Simulation summary

monoclinic Sb3AlPAs3 (Pm) was studied in PET-OMAD-S (machine-learned potential), where its ΔHf equals 0.0 eV atom⁻¹.